Simulation summary

Hf$_{5}$TiCuTe$_{2}$ in No. 38; r²SCAN+SOC (remark: doubtful: it includes the strain energy of another functional's geometry); Hf$_{6}$CuTe$_{2}$–Ti$_{6}$CuTe$_{2}$ mixing energy (P$\bar{6}$2m endmembers as reference): 20.92 meV atom⁻¹
HfTi$_{5}$CuTe$_{2}$ in No. 38; vdW-DF2 (remark: doubtful: it includes the strain energy of another functional's geometry); Hf$_{6}$CuTe$_{2}$–Ti$_{6}$CuTe$_{2}$ mixing energy (P$\bar{6}$2m endmembers as reference): 16.23 meV atom⁻¹